Computed values

When decomposition of adsorbed SiBr₂CH₃ to adsorbed CH₃ and adsorbed SiBr₂ on the Mo(110) surface is calculated with RPBE//rev-vdW-DF2 (remark: not checked against measurements), the reaction energy E_rxn, non-interacting separate adsorbates is -1.41 eV.

When the reaction CH3OH* → CH3* + OH* on Rh(111) precovered with 1.9 acac per nm² (1.57 nm² cell, acac: acetylacetonate) is calculated with RPBE//rev-vdW-DF2 (remark: not checked against measurements), the reaction energy E_rxn, non-interacting separate adsorbates is 0.19 eV.